Computed values

As4Te3Se3 in Cm
functional: optB86b-vdW
exfoliation energy: 24.0 meV/Å²

In3GaP4 in P-43m, (110) surface
functional: band alignment in G0W0 (on r2SCAN's bands)
ionisation energy by G0W0: 6.02 eV
electron affinity by G0W0 at the most stable face: 4.34 eV

AlCuTe4Zn2 in I-42m, tetragonal
functional: HSEsol
calculated least direct gap: 2.21 eV
calculated band gap with spin-orbit coupling: 1.96 eV
density: 5.55 g/cm³
energy above competing phases: 0 meV/atom

alpha-niobium subcarbide(301) surface in Pnma, orthorhombic
functional: r2SCAN+rVV10
surface energy: 3.16 J/m²